triclinic C21H15NO3 (#2) | r2SCAN+rVV10 | mean Bader basin volume (C): 10.1 Å³ | mean Bader basin volume (H): 6.3 Å³ | mean Bader basin volume (O): 15.4 Å³ | mean Bader basin volume (N): 15.7 Å³
tetragonal AgPt2Ba5 (#140) | r²SCAN | mean Bader basin volume (Ba): 33.8 Å³ | mean Bader basin volume (Pt): 37.0 Å³ | mean Bader basin volume (Ag): 51.2 Å³